DFT results

| Formula | Space group | Case | Method | Result |
|---|---|---|---|---|
| SrMgAg5 | I-4m2 | -1.5% uniaxial strain along [001] | PET-OMAD-S (machine-learned potential) | E(ε) − E(0) 1.512 meV per atom; stress along the uniaxial loading direction (positive for tension) -1.609 GPa |
| 3R-copper aluminum dioxide | - | -3% (11-20) biaxial strain, out-of-plane dimension fixed | rigid-ion Morse (force field) | E(ε) − E(0) 36.86 meV per atom; ⟨σ_∥⟩ (tension positive) -21.90 GPa |